Calculated properties

With DFT-r2SCAN, we obtain for the (1-10) surface of HoWO4Br (P-1) a surface energy of 0.46 J m⁻².

Calculations on TiTa$_3$C$_4$ (#221) with DFT-r2SCAN yield a theoretical density of 12.15 g/cm^3, an energy above the convex hull of competing phases of 8 meV atom⁻¹ and an electronic DOS g(E$_F$) of 0.30 per eV per atom.

With r²SCAN+U+rVV10, we obtain for Ca$_2$Ni$_3$O$_8$ (#166) a bulk modulus B$_0$ of 149 GPa.

Calculations on SrTh$_3$CN$_3$ (#221) with DFT-HSE06 yield a theoretical band gap of 0.00 eV.

Calculations on a (011) slab of InGaI$_3$ (#14) with r²SCAN+rVV10 yield a surface energy of 0.17 J m⁻².

With HSE06+MBD-FI (on r²SCAN+D4's structures), we obtain for CdF$_2$·2H$_2$O (#119) (scheme: MBD-FI, parts: layers) an E$_{exf}$ (HSE06+MBD-FI) of 94.0 meV/Å².

Calculations on Ti$_2$RuPd$_2$ (#139) with DFT-r2SCAN yield a V/N of 14.9 Å3/atom.

With r²SCAN+rVV10, we obtain for smirnite (Bi$_2$O$_2$(TeO$_3$)) a theoretical density of 7.97 g/cm^3, an energy above the convex hull of competing phases of -14 meV atom⁻¹ and a cohesive energy of 4.06 eV atom⁻¹. Measurements on it find a density of 7.78 g/cm³ (smirnite, specific gravity).